DFT results

C1 Ge1 Si8 in R3m, point defect Ga_Si (site 1 of 8), 1 out of 32 / TPSS (remark: doubtful: it includes the strain energy of another functional's geometry) / substitution energy 0.67 eV
Bi1 La3 O6 in R-3, point defect S_O (site 2 of 2), 1 out of 24 / r2SCAN+D3(BJ) (remark: doubtful: it includes the strain energy of another functional's geometry) / substitution energy 1.67 eV
Ba2PtSi in Amm2, Cs substituting for Ba (next to 6 Ba, 3 Pt and 4 Si), 1 in 16 / LDA (remark: doubtful: it includes the strain energy of another functional's geometry) / substitution energy 1.06 eV
rock-salt CdSe, point defect As_Se, 1 out of 27 / r2SCAN+rVV10 / substitution energy 2.01 eV
Ir1 Si1 Ta1 in Pnma, vanadium incorporated on the Ta sublattice, 1 out of 8 / TM (remark: doubtful: it includes the strain energy of another functional's geometry) / substitution energy 0.58 eV
In2Ga2NSb3 in C2, S substituting for N, 1 in 4 / r2SCAN+SOC (remark: doubtful: it includes the strain energy of another functional's geometry) / substitution energy -1.14 eV
L21 NbRu2Al, point defect Sn_Al, 1 out of 8 / rVV10 (remark: doubtful: it includes the strain energy of another functional's geometry) / substitution energy 1.71 eV
Cu3 O4 Y1 in Pm-3n, point defect P_O, 1 out of 16 / r2SCAN / substitution energy 4.07 eV
As2 S1 Se2 in P-1, point defect Sn_As (next to 3 Se), 1 out of 12 / rev-vdW-DF2 (remark: doubtful: it includes the strain energy of another functional's geometry) / substitution energy -0.35 eV
Cu1 Ga2 In1 O4 in P-1, point defect N_O (site 2 of 4), 1 out of 16 / r2SCAN / substitution energy 3.58 eV
beta-BaV2P4O14, point defect Sn_V, 1 out of 4 / BEEF-vdW (remark: doubtful: it includes the strain energy of another functional's geometry) / substitution energy 2.70 eV
CuGaSn2O6 in R3, Hg substituting for Ga, 1 in 4 / PBEsol / substitution energy 3.46 eV
Al4 Nb1 Ni2 Ta1 in Cm, point defect W_Ta, 1 out of 4 / PBEsol / substitution energy 0.40 eV
AuCu4In in F-43m, Cd substituting for In, 1 in 4 / PET-OMAD-S (machine-learned potential) / substitution energy 0.09 eV
Co3Si in P63/mmc, Sn substituting for Co, 1 in 18 / LDA (remark: doubtful: it includes the strain energy of another functional's geometry) / substitution energy 2.02 eV
NiAs-type SnCu in P6_3/mmc, point defect Pt_Cu, 1 out of 16 / PBEsol / substitution energy -1.11 eV
ordered Mg0.75Zn0.25O in C2/c, point defect Li_Mg (site 2 of 2), 1 out of 12 / PBEsol (remark: doubtful) / substitution energy 3.00 eV
Ir1 Pu2 in P31m, point defect Cu_Ir (site 2 of 2), 1 out of 9 / PBEsol / substitution energy 1.53 eV
BeLa3AlS7 in P63, Te substituting for S (site 1 of 3), 1 in 28 / r2SCAN+rVV10 / substitution energy 1.87 eV
Ge3 Zr5 in P6_3/mcm, point defect Sn_Zr (8-fold site), 1 out of 20 / r2SCAN / substitution energy 2.39 eV
1T-HfTe2 in P-3m1, K substituting for Hf, 1 in 9 / mBEEF (remark: doubtful: it includes the strain energy of another functional's geometry) / substitution energy 3.14 eV
Bi4 Ti1 in C2/c, point defect Sc_Ti, 1 out of 6 / r2SCAN (remark: doubtful: it includes the strain energy of another functional's geometry) / substitution energy -0.12 eV
rock-salt InN, point defect Te_In, 1 out of 16 / HSE06 (remark: doubtful: it includes the strain energy of another functional's geometry) / substitution energy 3.56 eV
Al6 Ge4 Pt1 Y2 in R-3m, point defect Zn_Ge (7-fold site), 1 out of 16 / BEEF-vdW (remark: doubtful: it includes the strain energy of another functional's geometry) / substitution energy 0.81 eV